Computed values

r²SCAN run on Sr2Fe2OSe2F2 (No. 139), calculated at 300 K finished: median speed (heat carriers along the worst direction) = 1.7 km/s, median lifetime (heat carriers along the worst direction) = 6.2 ps